Formula & Space group & System & Method & Remark & Result \\
\hline
cubic barium iron bismuth oxide Ba2FeBiO6(110) surface & Fm-3m, #225 & 11.7 Å slab & r2SCAN meta-GGA & not the ground state & density of electronic states g(E) within roughly 0.2 eV on either side of the Fermi level 0.044 states/eV per atom; maximum spin magnetic moment on a single atom 2.871 μB \\
tetragonal intermetallic TiPtPdAu(100) surface & I-4m2, #119 & 3.9 Å slab & GGA-PBEsol & - & workfunction 5.15 eV \\
triclinic intermetallic Au5Al2 & P-1, #2 & Sn_Al, site fraction 1/8 & GGA-PBEsol & - & substitution energy E_sub 0.68 eV \\
rhombohedral trinickel carbide (Ni3C) & R-3c, #167 & - & HSE06 hybrid DFT & - & average volume per atom 9.5 A^3/atom \\
tetragonal intermetallic Ti4IrCo & P4/mmm, #123 & - & PET-OMat-S (machine-learned potential) & - & elastic constant C44 78.70 GPa; Poisson's ratio (Voigt–Reuss–Hill average) 0.295; longitudinal sound velocity vl (polycrystalline) 5.569 km/s; transverse elastic wave velocity in the polycrystal 3.004 km/s; elastic-constant Debye temperature TD 405.6 K \\
tetragonal Zn2PAt(110) surface & I-42d, #122 & 8.5 Å slab & GGA-PBEsol & - & calculated Eg 1.90 eV \\
orthorhombic Sc2MnTeO8 & Cmmm, #65 & Se_Te, site fraction 1/4 & r2SCAN+rVV10 & - & M_tot per cell 12 μB; maximum spin magnetic moment on a single atom 2.642 μB \\
BeHg3S4 & P-43m & - & HSE12 & - & hole effective mass (harmonic mean over directions) 0.859 m0 \\
monoclinic Sr6SeTe5(010) surface & C2/m, #12 & 13.9 Å slab & HSE06 hybrid DFT & - & ionization potential (IP) 4.71 eV \\
CaCo2BP & I4mm & - & PBEsol+DMFT & - & largest persistent d-electron local moment in the paramagnet 0.058 μB; largest instantaneous d-electron local moment 1.377 μB; quasiparticle mass enhancement 1.207 \\
Co2FeSi & Fm-3m & Al substituting for Co, 1 in 16 & DFT-LDA & - & density of electronic states g(E) within roughly 0.4 eV on either side of the Fermi level 1.224 states/eV per atom; spin polarization ratio near the Fermi energy -64.80 %; M_tot per cell 36.35 μB; maximum spin magnetic moment on a single atom 2.486 μB \\
orthorhombic Cd2OS & Cmc2_1, #36 & - & AM05 & doubtful: the gap is so narrow that the bands may be crossed or inverted & calculated Eg 0.06 eV \\
AgGa2AsSe2 & I-4m2 & (100) surface, 4.0 Å film & vdW-DF3-opt2 & - & EA 4.50 eV \\
pyrochlore lutetium stannate & - & Dy_Lu, site fraction 1/8 & r2SCAN meta-GGA & - & M_tot per cell 5 μB; maximum spin magnetic moment on a single atom 4.835 μB \\
tetragonal intermetallic Ta4FeZn & P4/mcc, #124 & - & HSE06 hybrid DFT & - & density of electronic states g(E) within roughly 0.4 eV on either side of the Fermi level 0.728 states/eV per atom \\
tetragonal intermetallic CoPt2(110) surface & I4/mmm, #139 & 3.8 Å slab & HSE03 & doubtful: it includes the strain energy of another functional's geometry & surface energy σ 2.10 J m-2 \\